Q: What does r2SCAN give for a Ga atom (bonded to 4 O; 3.01 Å from the defect) at interstitial H (charge -1; as H on metal; nearest metals Ga at 1.5 Å, Ga at 2.7 Å, In at 2.8 Å, Ga at 3.0 Å and Ga at 3.0 Å) in amorphous In-Ga-Zn oxide (In:Ga:Zn = 1:2:1) (remark: not checked against measurements; a learned potential made the glass; usually not the lowest form at this charge; includes a lasting rearrangement of the glass; without the cell's charged background, about 0.2 eV higher per unit of positive charge; with the core hole its sign may differ)?
A: The initial-state ΔBE(Ga 1s) vs. the Ga mean in the defect-free film is 0.44 eV and the ΔE_B(Ga 1s, initial state) with respect to the same site in the defect-free cell is 0.07 eV.

Q: What does B3LYP-D4/C-PCM give for the second intermediate in the aqueous cleavage of the Si-N bond of Si(NH2)2(OH)-NHSiH3 (a cluster model of silicon nitride) by water (helped by acetic acid) (3 further explicit waters, etchant at 1 mol/L, associative path; at this point: adduct)?
A: The distance between the central Si and the leaving N is 1.742 Å.

Task: estimate the scalar-relativistic MP2 result for the F–Al pair (neutral atoms, isolated) (lowest state found, referenced to the free atoms) (remark: not checked against measurements).
Answer: interatomic potential at 0.1 Å 8853.0 eV, interatomic potential at 0.125 Å 6216.3 eV, interatomic potential at 0.15 Å 4597.6 eV, interatomic potential at 0.2 Å 2776.8 eV, interatomic potential at 0.25 Å 1790.8 eV and interatomic potential at 0.3 Å 1191.9 eV

Task: estimate the r2SCAN+rVV10 with HSE06 band edges result for Ce_{B} in h-BN (remark: less sure for a partly filled d or f shell; the host's gap may be too narrow; not checked against measurements).
Answer: (1+/0) defect level above the top of the valence band 2.54 eV, (1+/0) defect level below the bottom of the conduction band 2.97 eV, (0/1-) defect level above the top of the valence band 4.63 eV and (0/1-) defect level below the bottom of the conduction band 0.89 eV

Q: What does transition-state theory on rev-vdW-DF2//r2SCAN+rVV10 give for the reaction O-[C3H9Si]* + MoO2Cl2 → O-MoO2Cl* + [C3H9Si]Cl at a full inhibitor layer of (diethylamino)trimethylsilane (bound by SiMe3(NEt2) + H* → SiC3H9* + C4H11N; 2.7 per nm²), less one molecule per cell, on amorphous Al2O3 with 7.2 OH per nm² (1.11 nm² cell, gas at 10 Pa) (remark: not checked against measurements; one patch of a glass that a learned potential made; the slab has a lower form; with estimated vibrations)?
A: The decadic logarithm of the rate coefficient in s⁻¹ for reaction out of the adsorbed state at 400 °C is 2.0.

Task: estimate the ωB97M-V/SMD//B3LYP-D4 result for the aqueous cleavage of the Si-O bond of Si(OH)3-OH by HF with HCl (3 additional explicit water molecules, 1 M preassociated etchant, associative pathway) (remark: this method missed its lab check).
Answer: ΔG of the reactant complex vs. separated reactants (25 °C) 11.8 kJ/mol, first transition-state free energy with respect to infinitely separated reactants (silicon–fluorine bond formation and hydrogen transfer, 25 °C) 55.8 kJ/mol, Gibbs free energy at 25 °C of adduct intermediate Int1 referenced to the infinitely separated reactants 33.0 kJ/mol, free energy at 25 °C of the second activated complex (2 hydrogen transfers) relative to the sum of the individual reactant free energies 41.0 kJ/mol, Gibbs energy ΔG of the 2nd intermediate (addition complex) relative to the infinitely separated reactants at 25 °C 14.1 kJ/mol and Gibbs energy ΔG at 25 °C of the third intermediate (an adduct) referenced to infinitely separated reactants 11.3 kJ/mol

Task: estimate the PBEsol + defect scattering theory result for C on Si's site in TiSi2 (Cmcm) (the 4c Si site whose nearest neighbor is Si at 2.38 Å) (remark: not checked against measurements).
Answer: average residual resistivity per at.% over crystal directions, dilute limit 5.04 μΩ cm per at.%

Q: What does ωB97M-V//ωB97X-D3(BJ) give for the gas-phase dissociative ionization e⁻ + Ni(PMe3) → Ni⁺ + PMe3 + 2 e⁻ (remark: not checked against measurements; unsure, as CCSD(T) disagrees; a ground state's spin is unsure)?
A: The E_th (thermochemical, 0 K) is 8.59 eV.

Task: estimate the RPBE + defect scattering theory result for V_{Mo} in Mo₅Si₃ (I4/mcm) (Wyckoff position 4b (Mo)) (remark: not checked against measurements).
Answer: average residual resistivity per at.% over crystal directions, dilute limit 41.2 μΩ cm per at.%

Task: estimate the CCSD(T)//ωB97X-D3(BJ) result for the gas-phase reaction e + FeF(CO)₂ → CO⁺ + FeF(CO) + 2e (remark: not checked against measurements; a ground state's spin is unsure; spin-contaminated).
Answer: E_th (thermochemical, 0 K) 14.71 eV

Task: estimate the one-shot HSE06 on r2SCAN+rVV10 orbitals and geometries result for a free-standing (110) film of 5 cation layers cut from zinc blende (F-43m) AlN (bare slab, Miller indices for a 4.4 × 4.4 × 4.4 Å cell) (remark: not checked against measurements; the k-mesh can miss a band edge).
Answer: electron affinity from the bulk CBM, averaged over both surfaces 2.69 eV

Task: estimate the HSE06 ΔSCF result for a Hf atom (bonded to 5 O at 1.98 to 2.25 Å; 2.3 Å from the defect's centre; 2.0 Å into the amorphous HfO2 from the interface) at an O vacancy (charge +2; 3.1 Å into the amorphous HfO2 from the interface) in a stack of amorphous Al₂O₃ capped with amorphous HfO₂ (remark: atoms' shifts narrowly missed their lab check; one small model of the interface; the frozen core made Hf's shifts 21% too large in test molecules).
Answer: core-level shift (CLS) of Hf 4f from its mean binding energy inside the pristine (defect-free) amorphous HfO₂ 1.25 eV

Q: What does PBE0-D3(BJ)//ωB97X-D3(BJ) give for the gas-phase dissociative ionization e⁻ + Si(OH)3(OEt) → Si(OH)2(OEt)⁺ + OH + 2 e⁻ (remark: not checked against measurements)?
A: The E_th (thermochemical, 0 K) is 12.08 eV.

Task: estimate the DD-RSH-CAM result for Ptᵢ in ZrO₂ (P4₂/nmc) (remark: a further charge may be stable; a lower state may be missing; this method missed its lab check).
Answer: maximum stable charge state 5 e and lowest stable charge state 0.00 e

Q: What does r2SCAN give for Zr₅Ge₃ (P6₃/mcm) (r2SCAN lattice parameters and atomic positions)?
A: The v_F (Fermi-surface average) is 4.03 ×10⁵ m/s.

Q: What does scalar-relativistic r2SCAN give for the Be–Ta pair (neutral atoms, isolated) (spin-polarized (unrestricted), lowest state found)?
A: The net unpaired electron count at an internuclear distance of 0.45 Å is 1, the net unpaired electron count at an internuclear distance of 0.5 Å is 1, the net unpaired electron count at an internuclear distance of 0.6 Å is 1, the net unpaired electron count at an internuclear distance of 0.7 Å is 1, the net unpaired electron count at an internuclear distance of 0.8 Å is 1 and the net unpaired electron count at an internuclear distance of 0.9 Å is 1.

Q: What does PBEsol give for vacancy-assisted diffusion of substitutional Nb on Ir sites in fcc Ir (Fm3̄m) (path: the lowest for long-range travel) (remark: a rival form or path lies close; this method missed its lab check)?
A: The migration barrier at a hydrostatic volumetric strain of -1.5% is 2.821 eV, the migration barrier at a hydrostatic volumetric strain of +1.5% is 2.589 eV, the lowest migration barrier over all orientations under -2% biaxial strain in the (111) plane is 2.807 eV, the lowest migration barrier over all orientations under +2% biaxial strain in the (111) plane is 2.387 eV, the diffusion barrier for the most favourable orientation under uniaxial [100] loading, strain -1% is 2.629 eV and the diffusion barrier for the most favourable orientation under uniaxial [100] loading, strain +1% is 2.521 eV.

Task: estimate the rev-vdW-DF2 result for an ordered monolayer of the carboxylic acid C12H24O3 (R-COOH → RCOO* + ½ H2, R = 11-hydroxyundecyl) on bare W(110) (3.54 molecules per nm², 1 per cell) (remark: not checked against measurements; a carboxylate has bent over, and binds through its carbon too).
Answer: reaction energy per molecule relative to the uncoated surface and gas-phase molecules (negative = favorable) -3.20 eV and monolayer formation energy per unit area from the uncoated surface and the gas (negative if favourable) -11.3 eV/nm²

Task: estimate the HSE06-D3//r2SCAN+rVV10 result for HNMe2 adsorbed on bare α-MoO3(010) (coverage 0.77 per nm², intact) (remark: the gap nearly closes, so it's sensitive to the cell and method).
Answer: adsorption energy E_ads (negative = exothermic) -0.18 eV

Task: estimate the B2GP-PLYP-D3(BJ)//ωB97X-D3(BJ) result for gaseous WF3⁻ (triplet, anion of: tungsten trifluoride).
Answer: ΔE_elec (quintet − triplet) 0.51 eV

Q: What does LAK on r2SCAN geometries give for an O atom (bonded to 1 In, 1 Ga and 1 Zn; 3.34 Å from the defect) at an O vacancy holding two H (charge +2; as one H on metal and a hydroxyl; the missing O was bonded to 2 In, 1 Ga and 1 Zn; nearest metals Zn at 1.9 Å, In at 2.2 Å, Ga at 2.4 Å, In at 2.6 Å and Zn at 3.2 Å) in amorphous mixed oxide of indium, gallium and zinc in the atomic proportions 2:1:2 (remark: such values missed their lab check; a learned potential made the glass)?
A: The ¹⁷O C_Q is 4.15 MHz.

Task: estimate the RPBE result for B_{Si} in TaSi₂ (P6₂22) (remark: not checked against measurements).
Answer: relative formation energy of B (most stable site = 0) under extreme Ta-rich conditions, at which a native defect forms at no energy cost 0.00 eV, relative formation energy of B (most stable site = 0) under extreme Si-rich conditions, at which a native defect forms at no energy cost 0.58 eV and formation energy relative to the most stable B site, at the midpoint of the chemical potential range 0.00 eV

Task: estimate the transition-state theory on r2SCAN+rVV10 result for (1-ethyl-1,4-cyclohexadiene)(ethylbenzene)ruthenium adsorbed on a full inhibitor layer of bis(dimethylamino)dimethylsilane (bound by SiMe2(NMe2)2 + H* → SiC4H12N* + C2H7N; 2.1 per nm²) on amorphous SiO2 with 4.1 OH per nm² (1.45 nm² cell) (remark: not checked against measurements; one patch of a glass that a learned potential made; the slab has a lower form; with estimated vibrations).
Answer: activation energy of non-dissociative desorption at 250 °C (Arrhenius) 0.75 eV, log10(A_des / s⁻¹) for molecular desorption at 250 °C 19.1, log10(k_des/s⁻¹) for molecular desorption at 150 °C 10.2, log10(k_des/s⁻¹) for molecular desorption at 250 °C 11.9 and log10(k_des/s⁻¹) for molecular desorption at 350 °C 13.0

Task: estimate the LDA result for a rutile TiO₂ supercell (8 formula units) containing 1 oxygen vacancy and 2 Ga substituting for Ti (lowest-energy configuration found, (101) film coherently strained to SnO₂, space group P1, ideal rutile axes) (remark: not checked against measurements; for one orientation of the dopants).
Answer: a-axis lattice constant 4.684 Å, lattice constant b 4.725 Å, lattice constant c 2.924 Å, cell volume divided by the number of formula units 32.25 Å³ and largest absolute difference between a cell angle and 90° 4.0 °